crystal & theory & result \\
\hline
Fd-3m LaNi2(100) on P-1 Nb2Se9(001) & r²SCAN+rVV10 & shortest distance across 2.29 Å; interface dipole -2.14 eV \\
K-terminated KMgF₃(001) (cubic perovskite type)/Sb(0001) interface & r²SCAN+rVV10 with HSE06 band edges & electron barrier 5.94 eV \\
PtO₂(110) [Pnnm]/CsH(100) [Fm3̄m] heterojunction & r²SCAN+rVV10 with HSE06 band edges & valence offset (film less substrate) -1.16 eV; conduction offset (film less substrate) -2.27 eV \\
junction between KTaO₃ and PbTiO₃, pseudomorphic on KTaO₃(001) & a dielectric-dependent hybrid with spin–orbit coupling & hole barrier from the first layer into the second -1.187 eV; computed first layer's gap 3.775 eV; computed second layer's gap 2.368 eV \\